{"compound": "Al2Cu", "space_group": "Immm", "system": "(110) facet, 6.8 Å thick", "method": "DFT (LDA)", "average DOS within approximately ±0.2 eV of the Fermi level [states/eV per atom]": 0.377}
{"compound": "InN", "system": "neutral V_N defect, 36-atom cell, N-rich growth conditions", "method": "WC", "remark": "doubtful: it includes the strain energy of another functional's geometry", "E_form [eV]": 1.74}
{"compound": "BAlAsSb", "space_group": "R3m", "system": "(11-20) surface, 5.8 Å film", "method": "DFT (r2SCAN)", "valence band maximum below the vacuum level [eV]": 4.35}
{"compound": "ZrSnS2Se2", "space_group": "P2/m", "system": "free-standing 2D crystal, 1-layer", "method": "r2SCAN+rVV10", "electron affinity [eV]": 6.26}